Computed values

| formula | symmetry | system | functional | remark | result |
|---|---|---|---|---|---|
| Bi$_2$AgPtO$_6$ | R3, rhombohedral | - | DFT-HSE06 | - | mean density of states in a window of roughly ±0.4 eV centred on E$_F$ 0.235 states/eV per atom |
| CaAuAl | P4/nmm | - | DFT-PBEsol | without LO-TO splitting | highest-frequency Γ mode without LO–TO splitting 282 cm-1 |
| PtZr$_3$ | Pm$\bar{3}$n, cubic | - | PET-OMAD-S (machine-learned potential) | - | V/N 19.4 Å^3/atom |
| (010) BiSn$_3$Au$_6$ surface | Cmc2$_1$, orthorhombic | 10.8 Å thin film | DFT-HSE06 | - | calculated bandgap energy 0.00 eV |